Calculated properties

According to r²SCAN, Fe_Pt in PtCu3 in #221 (1/8 substitution) has a density of states N(E) averaged over approximately EF ± 0.4 eV of 0.439 states/eV per atom, a spin polarization near EF of -24.41 %, a net spin magnetic moment per cell of 3.571 μB and a largest on-site spin moment of 3.272 μB.

According to rev-vdW-DF2, Ru3Rh in #187 has a density of states N(E) averaged over approximately EF ± 0.4 eV of 0.962 states/eV per atom.

At the AM05 level, neutral v_Ni (13-fold site) in Ni6BSi2 in #157 (supercell size: 27 atoms) shows a density of states N(E) averaged over approximately EF ± 0.4 eV of 0.479 states/eV per atom.

According to HSE, Ti2RhNiSb2 in R3m has a density of states N(E) averaged over approximately EF ± 0.4 eV of 0.480 states/eV per atom.

According to r2SCAN+rVV10, Ru2NiCuAl2 in P4mm has a density of states N(E) averaged over approximately EF ± 0.4 eV of 0.863 states/eV per atom.

According to vdW-DF3-opt2, neutral v_Ta in TaRhCu2 in #119 (supercell size: 36 atoms) has a density of states N(E) averaged over approximately EF ± 0.4 eV of 0.456 states/eV per atom.

At the r2SCAN+D3(BJ) level, P_S (site 2 of 4) in NbWV2S8 in #44 (1/16 substitution) shows a density of states N(E) averaged over approximately EF ± 0.4 eV of 0.344 states/eV per atom, a spin polarization near EF of 6.31 %, a net spin magnetic moment per cell of 2.876 μB and a largest on-site spin moment of 1.054 μB.

At the optB88-vdW level, Au6Ag2Ge in #65 (remark: doubtful: the cell's symmetry or starting geometry may have kept it from a lower structure) shows a density of states N(E) averaged over approximately EF ± 0.4 eV of 0.336 states/eV per atom.

According to GGA-PBEsol, La_Ba in Ba2Pt8As in #8 (1/6 substitution) has a density of states N(E) averaged over approximately EF ± 0.4 eV of 0.505 states/eV per atom.

At the GGA-PBEsol level, neutral Va_V (site 1 of 3) in V6MoFe in #123 (supercell size: 32 atoms) shows a density of states N(E) averaged over approximately EF ± 0.4 eV of 1.002 states/eV per atom.

At the rev-vdW-DF2 level, a neutral H interstitial in TiMo8 in I4/mmm (27-atom cell) shows a density of states N(E) averaged over approximately EF ± 0.4 eV of 0.578 states/eV per atom.

At the HSE03 level, Zr_Sc in Sc3Ir2CoSn3 in #189 (1/9 substitution) shows a density of states N(E) averaged over approximately EF ± 0.4 eV of 0.255 states/eV per atom, a spin polarization near EF of -13.97 %, a net spin magnetic moment per cell of 1.768 μB and a largest on-site spin moment of 1.075 μB.

According to optPBE-vdW, neutral In_Pd in PdNi2InSb in #156 (supercell size: 30 atoms) has a density of states N(E) averaged over approximately EF ± 0.4 eV of 0.496 states/eV per atom.

At the r²SCAN level, vanadium incorporated on the chromium sublattice in CrN in #139 (1/16 substitution) shows a density of states N(E) averaged over approximately EF ± 0.4 eV of 0.157 states/eV per atom, a spin polarization near EF of -36.66 %, a net spin magnetic moment per cell of 1.324 μB and a largest on-site spin moment of 2.433 μB.

According to HSE, neutral Sc_Sn in MgSc2Sn in #123 (supercell size: 32 atoms) has a density of states N(E) averaged over approximately EF ± 0.4 eV of 0.757 states/eV per atom.

At the optB88-vdW level, Zn_Nb in 2H-NbS2 in #194 (1/8 substitution) (remark: doubtful: the cells may differ in a second way, such as a distortion that only some of them made, so their differences needn't come from the stated change) shows a density of states N(E) averaged over approximately EF ± 0.4 eV of 0.616 states/eV per atom.

According to r²SCAN, Ca_La in MgLaIr2Ge2 in #164 (1/6 substitution) has a density of states N(E) averaged over approximately EF ± 0.4 eV of 0.452 states/eV per atom.

At the SOGGA level, Sc3Cu6Ga5 in #12 shows a density of states N(E) averaged over approximately EF ± 0.4 eV of 0.504 states/eV per atom.

According to MS1, Er_Y in Y2NiAs2 in #194 (1/12 substitution) has a density of states N(E) averaged over approximately EF ± 0.4 eV of 0.382 states/eV per atom, a spin polarization near EF of -28.38 %, a net spin magnetic moment per cell of 2.873 μB and a largest on-site spin moment of 2.811 μB.

According to r2SCAN+SOC, neutral v_In (14-fold site) in Mg2Pd4In3 in #164 (supercell size: 36 atoms) has a density of states N(E) averaged over approximately EF ± 0.4 eV of 0.354 states/eV per atom.

According to GGA-PBEsol, a neutral vanadium antisite on the titanium site (site 1 of 3) in Hf2Ti3VN6 in #6 (supercell size: 24 atoms) (remark: doubtful: it relaxed to a cell whose proportions differ from the given one's by over 8%) has a density of states N(E) averaged over approximately EF ± 0.4 eV of 0.491 states/eV per atom, a spin polarization near EF of 11.31 %, a net spin magnetic moment per cell of 2.17 μB and a largest on-site spin moment of 0.819 μB.

At the r2SCAN+SOC level, Sn substituting for Au in CuAuO2 in I4122 (1 in 8) shows a density of states N(E) averaged over approximately EF ± 0.4 eV of 0.465 states/eV per atom.

At the HSE12 level, Hf4NbN5 in #87 shows a density of states N(E) averaged over approximately EF ± 0.4 eV of 0.192 states/eV per atom.

At the BEEF-vdW level, Zr3N2 in Immm shows a density of states N(E) averaged over approximately EF ± 0.4 eV of 0.462 states/eV per atom.

At the r²SCAN level, ZnGeAs2 in #40 shows a density of states N(E) averaged over approximately EF ± 0.4 eV of 0.086 states/eV per atom.

According to r²SCAN, neutral v_Pt in Rh5Pt in #189 (supercell size: 36 atoms) has a density of states N(E) averaged over approximately EF ± 0.4 eV of 1.655 states/eV per atom.

At the HSE06+D3(BJ) level, neutral As_i in Te3As4 in #12 (supercell size: 42 atoms) shows a density of states N(E) averaged over approximately EF ± 0.4 eV of 0.259 states/eV per atom.

At the GGA-PBEsol level, Cr_Mo in TiTaWMo in #216 (1/8 substitution) shows a density of states N(E) averaged over approximately EF ± 0.4 eV of 1.168 states/eV per atom, a spin polarization near EF of -1.79 %, a net spin magnetic moment per cell of 0.749 μB and a largest on-site spin moment of 0.712 μB.

According to r2SCAN+rVV10, Ni2Ge in #194 has a density of states N(E) averaged over approximately EF ± 0.4 eV of 0.557 states/eV per atom.

According to r2SCAN+rVV10, neutral Hf_Ti in HfZr2TiN4 in #119 (supercell size: 32 atoms) has a density of states N(E) averaged over approximately EF ± 0.4 eV of 0.362 states/eV per atom.

At the SOGGA level, Ti4MoNi in #123 shows a density of states N(E) averaged over approximately EF ± 0.4 eV of 1.343 states/eV per atom.

At the HSE level, neutral v_Ca in CaCuAs in #187 (supercell size: 24 atoms) shows a density of states N(E) averaged over approximately EF ± 0.4 eV of 0.208 states/eV per atom.